1. InGaZnO4 (amorphous, low density, 4.75 g/cm³), O atom (bonded to 4 In; 3.17 Å from the defect) at interstitial H (charge +1; as a hydroxyl; nearest metals In at 2.7 Å, In at 2.8 Å, Zn at 2.9 Å, In at 3.2 Å and In at 3.6 Å): HSE06 on r2SCAN geometries (remark: such values missed their lab check; a learned potential made the glass; includes a lasting rearrangement of the glass) quadrupole coupling C_Q of ¹⁷O 2.05 MHz